Simulation summary

* glassy InGaZnO4, O vacancy (charge +1; the missing O was bonded to 1 In, 1 Ga and 1 Zn; nearest metals Ga at 1.7 Å, Zn at 2.1 Å, In at 2.4 Å, Zn at 3.0 Å and Ga at 3.5 Å): LAK on r2SCAN geometries (remark: not checked against measurements; a learned potential made the glass; this form is never the stable one in HSE06) In, Ga and H hyperfine-induced ESR width (SD of the full spectrum about its centre) 88.8 mT, root-mean-square width of the entire electron spin resonance spectrum arising from indium, gallium and hydrogen hyperfine interactions (neglecting the nucleus that broadens it most) 13.6 mT, participation ratio P of the spin distribution (~170-atom cell, whole cell = 1) 0.036